Simulation summary

LuTaN2O (No. 26) by hybrid DFT (HSE06) -> atomic volume 12.4 Å3/atom